DFT results

BaZn2Si [R3m, #160]
functional: BEEF-vdW
near-Fermi-level density of states (DOS, window half-width ≈ 0.2 eV): 0.476 states/eV per atom
average v_F: 3.641 10⁵ m/s